InGaZnO4 (amorphous, low density, 5.24 g/cm³), O atom (bonded to 3 In and 1 Zn; 3.76 Å from the defect) at an O vacancy holding one H (charge -1; as H on metal; the missing O was bonded to 1 In, 1 Ga and 1 Zn; nearest metals Ga at 1.8 Å, Zn at 2.1 Å, In at 2.3 Å, Zn at 2.9 Å and Zn at 3.2 Å) | LAK on r²SCAN geometries (remark: such values missed their lab check; a learned potential made the glass; it may ionize in a larger cell; metals trap two of the electrons, and in HSE06 such forms are almost never as stable as charge +1) | nuclear quadrupole coupling constant C_Q of ¹⁷O: 3.57 MHz